DFT results

## IrCo [No. 62], (100) facet, 9.1 Å film
PET-OMat-S (machine-learned potential) results
surface energy per unit area: 2.3 J/m2

## YNbN2O [No. 26], (010) facet, 18.5 Å film
r2SCAN+D3(BJ) results
surface energy per unit area: 1.2 J/m2

## CaNiCN [P4/nmm], (100) surface, 8.6 Å film
TM results
remark: doubtful: it includes the strain energy of another functional's geometry
surface energy per unit area: 1.7 J/m2

## Sr2NiCuP2 [No. 187], (11-20) facet, 9.9 Å film
DFT-r2SCAN results
surface energy per unit area: 1.1 J/m2